Computed values

crystal  symmetry  system  functional  remark  result
Hf₄Zr₄Ir₄Co₃Ni  P4̄3m  -  GGA-PBEsol  not the ground state  density of states within about 0.4 eV of the Fermi energy 0.916 states/eV per atom; spin polarisation in the vicinity of the Fermi level -8.91 %; highest spin moment of any atom 0.915 μ_B; alloy formation enthalpy from the F4̄3m parent compounds HfZrIrCo and HfZrIrNi 1.612 meV/atom
infinite-layer BaCuO₂  -  -  GGA-PBEsol  -  density of states within about 0.4 eV of the Fermi energy 0.311 states/eV per atom; Hill shear modulus 60.99 GPa; Young's modulus (Voigt–Reuss–Hill average) 155.0 GPa; C11 210.1 GPa; C12 101.6 GPa; C13 57.95 GPa
CrCuAl₂  P4/mmm  -  HSEsol  -  density of states within about 0.4 eV of the Fermi energy 0.305 states/eV per atom; spin polarisation in the vicinity of the Fermi level 10.32 %; highest spin moment of any atom 3.311 μ_B
Mo₃VS₆Se₂  P3m1  neutral vanadium antisite on the sulfur site (site 6 of 6), 36-atom host supercell  HSE06+D3(BJ)  -  density of states within about 0.4 eV of the Fermi energy 0.183 states/eV per atom; spin polarisation in the vicinity of the Fermi level 47.77 %; net spin magnetisation per cell 7.96 μ_B; highest spin moment of any atom 2.730 μ_B
Cu2Sb-type MnAlGe  P4/nmm  substitutional cobalt on the aluminum site (Co_Al), 25% Co-doped  GGA-PBEsol  -  density of states within about 0.4 eV of the Fermi energy 0.568 states/eV per atom; spin polarisation in the vicinity of the Fermi level -18.87 %; net spin magnetisation per cell 9.148 μ_B; highest spin moment of any atom 1.962 μ_B
Co₄Si₅  P2₁/m  substitutional iron on the cobalt site (Fe_Co) (site 1 of 4), 1 of 16 replaced  r²SCAN  -  density of states within about 0.4 eV of the Fermi energy 0.373 states/eV per atom
Rh₂In₅  C2/m  neutral indium vacancy (V_In) (12-fold site), 28-atom host supercell  HISS  -  density of states within about 0.4 eV of the Fermi energy 0.230 states/eV per atom
Ge6Si5C  Pm  P substituting for Si (site 2 of 5), 1 in 10  r²SCAN  -  density of states within about 0.4 eV of the Fermi energy 0.141 states/eV per atom